First-principles data

Si, substitutional Au atom next to a substitutional Sb atom, q = -1, S = 1/2, approximate Cs symmetry by hybrid DFT (HSE06) -> total net spin on gold atoms 0.20 electrons, total net spin on antimony atoms 0.01 electrons, total net spin on silicon atoms 0.80 electrons